Computed values

According to rev-vdW-DF2, P_C in 3R graphite (carbon) (under -0.75% of biaxial strain in the (0001) plane, 1 in 32) has a lattice constant a of 2.447 Å, a lattice constant c of 10.79 Å, a mean distance from the doped site to its 3 nearest neighbours of 1.698 Å and a change in volume per atom of 8.945 %. At the DFT-PBE level, Ti_Sc in cubic Ni2Sc in Fd-3m (1 in 8) shows a lattice constant a of 6.892 Å, a mean distance from the doped site to its 16 nearest neighbours of 2.860 Å and a change in volume per atom of -1.115 %. At the DFT-PBE level, Al_Sn in monoclinic HfO8SiSn2 in C2/m (1 in 6) shows a lattice constant a of 9.194 Å, a lattice constant b of 6.184 Å, a lattice constant c of 4.693 Å, a mean distance from the doped site to its 6 nearest neighbours of 1.966 Å and a change in volume per atom of -2.213 %. At the DFT-PBEsol level, trigonal C4NbSi2Ta in P3m1 shows a lattice constant a of 3.202 Å and a lattice constant c of 10.96 Å. At the PBE+D3(BJ) level, HfZrBr3Cl3 in P31m shows a lattice constant a of 6.596 Å and a lattice constant c of 6.070 Å. At the DFT-PBEsol level, Pd_Ni (site 3 of 4) in trigonal Co3Cu3Ni4 in P3m1 (25% Pd) shows a lattice constant a of 2.518 Å, a lattice constant c of 20.39 Å, a mean distance from the doped site to its 12 nearest neighbours of 2.581 Å and a change in volume per atom of 5.042 %. According to DFT-PBE, As substituting for O (site 2 of 3) in ZrTi3O8 in C222 (1 in 24) has a lattice constant a of 5.461 Å, a lattice constant b of 10.54 Å, a lattice constant c of 5.486 Å, a mean distance from the doped site to its 3 nearest neighbours of 2.541 Å and a change in volume per atom of 5.753 %. According to PBE+D3(BJ), In3GaSe3S in P3m1 (under -3% of biaxial strain in the (0001) plane (on the ordered crystal's own axes)) has a lattice constant a of 3.811 Å and a lattice constant c of 16.68 Å. At the DFT-PBEsol level, Ga_Si in trigonal C2SiTa in P3m1 (1 in 9) shows a lattice constant a of 3.221 Å, a lattice constant c of 5.480 Å, a mean distance from the doped site to its 4 nearest neighbours of 2.064 Å and a change in volume per atom of 0.967 %. According to DFT-r2SCAN, orthorhombic B2GaN3 in Imm2 has a lattice constant a of 2.734 Å, a lattice constant b of 8.246 Å and a lattice constant c of 3.971 Å. At the DFT-PBE level, Ga2NAs in P3m1 shows a lattice constant a of 3.645 Å and a lattice constant c of 24.14 Å. According to DFT (LDA), Co_Ti (site 2 of 2) in triclinic NbO8Ti2V in P1 (1 in 6) has a lattice constant a of 3.762 Å, a lattice constant b of 6.399 Å, a lattice constant c of 6.414 Å, a mean distance from the doped site to its 6 nearest neighbours of 2.018 Å and a change in volume per atom of -0.562 %. At the DFT-r2SCAN level, Sb_Se (site 1 of 2) in rhombohedral Cd5S3Se2 in R3m (12.5% Sb) shows a lattice constant a of 4.224 Å, a lattice constant c of 52.39 Å, a mean distance from the doped site to its 4 nearest neighbours of 2.751 Å and a change in volume per atom of 0.955 %. At the DFT-PBEsol level, orthorhombic Co2NiSi6 in Immm shows a lattice constant a of 3.775 Å, a lattice constant b of 5.340 Å, a lattice constant c of 11.31 Å, a density of 5.024 g/cm³, a mean distance to the nearest neighbour of 2.303 Å and a mean distance from Co to its 8 nearest neighbours of 2.303 Å. At the DFT-PBEsol level, tetragonal AgBaNiP2 in I-4m2 shows a lattice constant a of 4.110 Å, a lattice constant c of 11.52 Å, a density of 6.242 g/cm³, a mean distance to the nearest neighbour of 2.592 Å and a shortest distance between two atoms of 2.407 Å. At the DFT-PBEsol level, HfZrTi2O8 in Cm shows a lattice constant a of 10.82 Å, a lattice constant b of 3.881 Å and a lattice constant c of 7.756 Å.